First-principles data

r2SCAN with independent particles and G0W0's gap run on Mg5Ca3LiP5S (space group P3m1) finished: Abbe coefficient = 13.8, polarization-dependent absorption edge shift = 0.01 eV, IPA optical dielectric constant = 5.90, photovoltaic efficiency limit for an absorber thickness of 500 nm = 0.9 %, absorption coefficient at 589 nm = 0.00 per μm
r2SCAN with independent particles and HSE06's gap run on SnZnO2 (space group Pbca) finished: Abbe coefficient = 11.0, polarization-dependent absorption edge shift = 0.61 eV, IPA optical dielectric constant = 4.56, photovoltaic efficiency limit for an absorber thickness of 500 nm = 2.8 %, absorption coefficient at 589 nm = 0.00 per μm
r2SCAN+rVV10 with independent particles and HSE06's gap run on KSbP2S6 (space group P2_1) finished: Abbe coefficient = 11.4
r2SCAN with independent particles and HSE06's gap run on InScCdO4 (space group Pnma) finished: Abbe coefficient = 24.2